Calculated properties

| crystal | symmetry | case | functional | calculated minimum direct band gap [eV] | experiment |
|---|---|---|---|---|---|
| GaN (gallium(III) nitride) | - | (10-10)-oriented surface, film thickness 8.3 Å | PBEsol+D3(BJ) | 1.764 | bulk GaN (P63mc): band gap 3.44 eV (direct) |
| Ge1 Si1 | Pnma | - | r²SCAN | 0.520 | - |
| BaH2 (barium dihydride) | Pnma | (001)-oriented surface, film thickness 7.8 Å | r²SCAN | 3.227 | - |
| LiAlS2 (lithium aluminum disulfide) | R3m | (11-20)-oriented surface, film thickness 9.5 Å | HSE06@PBE | 3.404 | - |
| tetragonal silicon(IV) sulfide | I-42d | - | PBE | 3.298 | - |
| Cu2 S2 Se2 W1 | Cmm2 | isolated sheet, layer count 2 | PBEsol+U | 1.492 | - |
| Cd1 Hg1 Se1 Te1(11-20) slab | R3m | film thickness 6.7 Å | HSEsol | 1.810 | - |
| P1 S3 Zn1 | C2/m | isolated sheet, layer count 2 | HSE06 | 3.620 | - |